{"compound": "GeSi2O6", "space_group": "C2, no. 5", "system": "uniaxially strained by +0.75% along [001]", "method": "PBE", "volume [Å^3/atom]": 13.7}
{"compound": "Si3C5", "space_group": "P-43m, no. 215", "system": "(001) biaxial strain, ε = -1.5%", "method": "SevenNet-l3i5 (machine-learned potential)", "volume [Å^3/atom]": 9.2}
{"compound": "Ba2ZrSnO6", "space_group": "P4/mmm, no. 123", "method": "PBEsol", "volume [Å^3/atom]": 14.4}
{"compound": "Ti4Nb3Al9", "space_group": "P4/mmm, no. 123", "method": "PBEsol", "volume [Å^3/atom]": 15.9}